Calculated properties

crystal; symmetry; method; bulk modulus K [GPa]
CuPdPtHf; #119; PET-MAD-S 1.6 (machine-learned potential); 176